LAK gives a Ti vacancy in a stack of monoclinic HfO2(010) between TiN(001) electrodes with 3.7 more O per nm² (depth in electrode 4.2 Å (from interface 1), coordination 6 N, sheet density 9.4×10¹³ cm⁻²) (remark: one site in one model; only its sign was checked against measurements) an electron Schottky barrier shift (positive if the effective work function rises) of -0.01 eV.
LAK gives O_i in a supercell of amorphous Al$_2$O$_3$ between TiN(001) electrode slabs (d = 2.0 Å from the electrode's outermost plane, interface 2, 8.6×10¹³ cm^-2) (remark: one site in one model; includes a wider rearrangement of the stack; only its sign was checked against measurements) an electron Schottky barrier shift (positive if the effective work function rises) of 0.09 eV.
LAK predicts that H interstitial in a W(110)/monoclinic HfO$_2$(010)/W(110) stack (3.8 angstrom beneath interface no. 1 within the electrode, 9.4×10¹³ per square centimetre) (remark: one site in one model; only its sign was checked against measurements) has an electron Schottky barrier shift (positive if the effective work function rises) of -0.02 eV.
PBEsol predicts that La on Ti's site in a stack of monoclinic ZrO2(010) between TiN(001) electrodes with 5.5 more O per nm² (in the electrode's outer plane at interface 1, at a site bonded to 5 N + 1 O, 9.2×10¹³ per cm²) (remark: one site in one model; only its sign was checked against measurements) has an electron Schottky barrier shift (positive if the effective work function rises) of 0.05 eV.
LAK predicts that La on Al's site in a stack of amorphous Al2O3 between Ru(0001) electrodes (2.8 Å from the electrode's outer plane at interface 1, at a site bonded to 3 O + 2 Ru, 10.5×10¹³ per cm²) (remark: one site in one model; the defect moves or rebonds away from this site; includes another atom's leaving its site; another form of the defect shifts it differently; only its sign was checked against measurements) has an electron Schottky barrier shift (positive if the effective work function rises) of -0.02 eV.
LAK predicts that interstitial C in a stack of amorphous SiO$_2$ sandwiched between Ru(0001) electrodes, with an excess of 1.1 O per nm² (d = 1.0 Å from the electrode's outermost plane, interface 1, 10.5×10¹³ cm^-2) (remark: one site in one model; only its sign was checked against measurements) has an electron Schottky barrier shift (positive if the effective work function rises) of 0.10 eV.
PBEsol predicts that interstitial H in a stack of monoclinic HfO2(001) between TaC(001) electrodes (3.8 Å inside the electrode from interface 2, 7.5×10¹³ per cm²) (remark: one site in one model; only its sign was checked against measurements) has an electron Schottky barrier shift (positive if the effective work function rises) of 0.01 eV.
PBEsol gives V_N in the a-SiO$_2$/TaN(001) stack (two TaN(001) electrodes, O excess of 4.0 nm⁻²) (topmost electrode plane facing the oxide at interface 1, 5 Ta ligands, N$_s$ = 8.0×10¹³ cm⁻²) (remark: one site in one model; only its sign was checked against measurements) an electron Schottky barrier shift (positive if the effective work function rises) of -0.01 eV.
PBEsol gives O in place of N in a stack of (001) monoclinic HfO$_2$ between (001) TaN electrodes (topmost electrode plane facing the oxide at interface 1, 5 Ta ligands, N$_s$ = 7.5×10¹³ cm⁻²) (remark: one site in one model; only its sign was checked against measurements) an electron Schottky barrier shift (positive if the effective work function rises) of -0.03 eV.
HSE06 predicts that a V_O in a stack of (010) m-HfO$_2$ between Pt(111) electrodes (d = 2.1 Å from the electrode's outermost plane, interface 2, 3 Hf + 1 Pt coordination, 9.4×10¹³ cm^-2) (remark: one site in one model; run without spin; only its sign was checked against measurements) has an electron Schottky barrier shift (positive if the effective work function rises) of -0.36 eV.
PBEsol predicts that a Ti vacancy in a stack of orthorhombic Hf0.5Zr0.5O2 between TiN(111) electrodes with 5.6 more O per nm² (in the interfacial atomic layer of the electrode at interface 1, 3 N and 3 O nearest neighbours, areal density 6.3×10¹³ cm⁻²) (remark: one site in one model; the oxide holds a little charge at the Fermi level; only its sign was checked against measurements) has an electron Schottky barrier shift (positive if the effective work function rises) of 0.08 eV.
LAK gives substitutional N_O in the O-enriched (+5.6 O/nm²) Mo(110)/m-HfO$_2$(010)/Mo(110) junction (interface 1, m-HfO$_2$ side, 4.5 Å from the electrode's surface plane, site bonded to 3 Hf, 9.4×10¹³ /cm²) (remark: one site in one model; only its sign was checked against measurements) an electron Schottky barrier shift (positive if the effective work function rises) of 0.36 eV.
r2SCAN predicts that Cl on O's site in a stack of amorphous HfO2 and amorphous SiO2 between TiN(001) electrodes with 1.7 more O per nm² (at interface 1 (electrode/amorphous HfO$_2$), 2.4 Å from the electrode's outer plane, bonded to 2 Hf and 1 Ti, 8.6×10¹³ per cm²) (remark: one site in one model; includes a wider rearrangement of the stack; only its sign was checked against measurements) has an electron Schottky barrier shift (positive if the effective work function rises) of -0.28 eV.
LAK predicts that O interstitial in a metal–insulator–metal stack of amorphous HfO$_2$ with Ru(0001) electrodes (d = 1.5 Å from the electrode's outermost plane, interface 2, 10.5×10¹³ cm^-2) (remark: one site in one model; only its sign was checked against measurements) has an electron Schottky barrier shift (positive if the effective work function rises) of 0.04 eV.
PBEsol predicts that Mo on Al's site in a stack of amorphous Al2O3 between Mo(110) electrodes (interface 1, 2.3 Å from the electrode's outer plane, site bound to 4 O, 8.9×10¹³ /cm²) (remark: one site in one model; the defect moves or rebonds away from this site; includes another atom's leaving its site; includes a wider rearrangement of the stack; only its sign was checked against measurements) has an electron Schottky barrier shift (positive if the effective work function rises) of -0.15 eV.
LAK predicts that a W vacancy in a stack of orthorhombic Hf0.5Zr0.5O2 between W(001) electrodes (in the electrode's outer plane at interface 1, at a site bonded to 2 Hf + 8 W, 7.5×10¹³ per cm²) (remark: one site in one model; the defect moves or rebonds away from this site; only its sign was checked against measurements) has an electron Schottky barrier shift (positive if the effective work function rises) of 0.27 eV.